{"compound": "Nb3Co4Cu", "space_group": "I4/mmm", "method": "PBEsol", "remark": "without LO-TO splitting", "highest-frequency Γ mode without LO–TO splitting [cm⁻¹]": 278}